First-principles data

## clean InAs(110), S atom (in SH; bonded to H, and to In of the surface) of the adsorbed product of the step H2S → SH* + H* (H2S dissociates at a bond to H), surface concentration Γ = 0.64 nm⁻²
r2SCAN on r2SCAN+rVV10 geometries results
remark: the product may have lower forms
ground-state Bader charge of S: -0.47 e
Bader charge on S in the core-hole state, including the charge of the hole: -0.27 e
number of electrons gained by the adsorbate on core-hole formation from Bader analysis, which overestimates the charge transfer: 0.44

## IrO2 (P4_2/mnm), S_i migration, kick-out geometry at rest (S replaces O, which is ejected), at the highest saddle point of 3D diffusion, 1 nearest-neighbour O, O host atoms relaxed off their sites
DFT (r2SCAN) results
partial charge on sulfur from Bader analysis: 0.94 e
Bader atomic volume of sulfur: 11.6 Å3

## additional S atom in a-Ru50Ta50, in one cell, at the most stable site, with nearby atoms Ta 2.38, Ru 2.39, Ta 2.40, Ta 2.54, Ta 2.57, Ru 2.58, Ta 2.74, Ta 2.85 Å away
DFT (r2SCAN) results
remark: a learned potential made the glass
S net atomic charge (Bader partitioning): -1.29 e
estimated sulfur partial volume v_S: 13.2 Å3
Δr_max over all host atoms (found for Ta): 1.24 Å

## clean Co(0001), S atom (bonded to 3 O and C) of intact adsorbed MeSO3H, surface concentration Γ = 1.19 nm⁻²
r2SCAN on r2SCAN+rVV10 geometries results
remark: at best metastable, as a reacted form is lower
ground-state Bader charge of S: 3.15 e
Bader charge on S in the core-hole state, including the charge of the hole: 2.27 e
number of electrons gained by the adsorbate on core-hole formation from Bader analysis, which overestimates the charge transfer: 0.43

## Si(111) slab with every first-layer Si singly terminated by H, S atom (in SH; bonded to H, and to Si of the surface) of reacted atomic S (turned into SH (with H from the slab, on Si)), surface concentration Γ = 0.87 nm⁻²
r2SCAN on r2SCAN+rVV10 geometries results
remark: other products may be lower
ground-state Bader charge of S: -0.62 e
Bader charge on S in the core-hole state, including the charge of the hole: -0.38 e
number of electrons gained by the adsorbate on core-hole formation from Bader analysis, which overestimates the charge transfer: 0.32

## AuAl2 (Fm-3m), V_Al–S complex, S with 4 Au and 6 Al neighbors
DFT (r2SCAN) results
partial charge on sulfur from Bader analysis: -0.61 e
Bader atomic volume of sulfur: 21.1 Å3

## bare monoclinic HfO2(-111), S atom (in ClOS; bonded to O and Cl, and to O of the surface) of reacted SOCl2 (split into ClOS (on Hf and O) and Cl (on Hf)), coverage 0.76 per nm²
r2SCAN on r2SCAN+rVV10 geometries results
remark: other products may be lower; less sure, as electrons probably drifted into a level that the hole pulls down
Bader charge on S in the core-hole state, including the charge of the hole: 1.79 e
number of electrons gained by the adsorbate on core-hole formation from Bader analysis, which overestimates the charge transfer: 0.77

## additional S atom in a-Ti35Al15N50, in one cell, at the highest saddle of the easiest endless path, with nearby atoms Ti 2.33, Ti 2.41, Ti 2.43, Ti 2.60, N 2.61, N 2.66, Ti 2.96 Å away
DFT (r2SCAN) results
remark: a learned potential made the glass
S net atomic charge (Bader partitioning): -1.04 e
estimated sulfur partial volume v_S: 10.3 Å3
Δr_max over all host atoms (found for N): 2.14 Å